Calculated properties

Compound & Space group & System & Theory & Remark & Result \\
\hline
ordered Sn0.2Ge0.2Si0.6 & Imm2 & - & DFT-PBEsol & doubtful: the gap is so narrow that the bands may be inverted & hole mass (harmonic mean over directions) 0.140 m_e \\
Cd3STe2 & Imm2 & - & r2SCAN+rVV10 & - & hole mass (harmonic mean over directions) 0.229 m_e \\
ordered AlP0.5As0.5 & Pmn21 & - & DFT-PBEsol & - & hole mass (harmonic mean over directions) 0.366 m_e; shear modulus (Hill average) 40.88 GPa; Young's modulus (Hill average) 104.7 GPa; Poisson's ratio (Hill average) 0.280; Vickers hardness (empirical estimate) 6.173 GPa \\
octafluoronaphthalene (C10F8) & - & +2.4% uniaxial strain along [010], other dimensions held & rev-vdW-DF2 & doubtful & hole mass (harmonic mean over directions) 8.410 m_e \\
Mg3P2O8 & Cmce & on the lattice of Mg3V2O8 & DFT-r2SCAN & doubtful & hole mass (harmonic mean over directions) 2.993 m_e \\
Ca8Bi3SbO2 & Amm2 & - & DFT-r2SCAN & - & hole mass (harmonic mean over directions) 0.242 m_e \\
Bi4SSeTe4 & Cm & - & r2SCAN+D3(BJ) & - & hole mass (harmonic mean over directions) 0.285 m_e \\
Ga2InTeSe2 & - & two-dimensional (2D) nanosheet, +1% uniaxial strain in its plane, at right angles to a shortest lattice vector & DFT (LDA) & - & hole mass (harmonic mean over directions) 0.218 m_e; energy relative to the unstrained cell 0.614 meV/atom; uniaxial stress, positive in tension 0.595 N/m \\
CH3Br & P21/c & on the lattice of CH3Cl & rVV10 & doubtful & hole mass (harmonic mean over directions) 2.502 m_e \\
AuMgRbTe2 & Cmme & - & vdW-DF3-opt2 & - & hole mass (harmonic mean over directions) 0.587 m_e \\
LuSr2O3F & P4/nmm & - & DFT-r2SCAN & - & hole mass (harmonic mean over directions) 1.469 m_e \\
C10H6O6 & C2/c & at 1.5 GPa & r2SCAN+rVV10 & - & hole mass (harmonic mean over directions) 2.315 m_e \\
Al2CuAgS4 & I-42m & +1.5% biaxial strain in the (001) plane, other dimensions held & DFT-r2SCAN & - & hole mass (harmonic mean over directions) 0.724 m_e; energy relative to the unstrained cell 4.592 meV/atom; mean in-plane stress, positive in tension 2.530 GPa \\
TlHgRbCl6 & P312 & - & DFT-PBEsol & doubtful & hole mass (harmonic mean over directions) 3.990 m_e \\
wurtzite-stannite copper zinc silicon sulfide & - & - & DFT-r2SCAN & - & hole mass (harmonic mean over directions) 0.811 m_e \\
SnHgTl2S4 & C2 & - & DFT (LDA) & - & hole mass (harmonic mean over directions) 0.577 m_e \\